Calculated properties

monoclinic Sr3Ge3Si (space group C2/m); r2SCAN; average interband ε₂ between 800 and 2500 nm 18
rhombohedral Sn2AgSeS3 (space group R-3m); r²SCAN+rVV10; average interband ε₂ between 800 and 2500 nm 0.63
orthorhombic Ga2HfSc (space group Amm2); r2SCAN; average interband ε₂ between 800 and 2500 nm 27
Ir3Zn2Si (space group Cmmm); r2SCAN; average interband ε₂ between 800 and 2500 nm 16
Mg2Pt5Cu (space group I4/mmm); r2SCAN; average interband ε₂ between 800 and 2500 nm 34
rhombohedral RuCo2La (space group R-3m); r2SCAN; average interband ε₂ between 800 and 2500 nm 35
tetragonal Al2Zn2Sr (space group I4/mmm); r2SCAN; average interband ε₂ between 800 and 2500 nm 17
rhombohedral Al8Sc3Ca (space group R3m); r2SCAN; average interband ε₂ between 800 and 2500 nm 32